| crystal | space group | system | functional | work function Φ [eV] |
|---|---|---|---|---|
| VMo4 | R-3m | (0001) slab, 13.4 Å slab | mBEEF | 3.91 |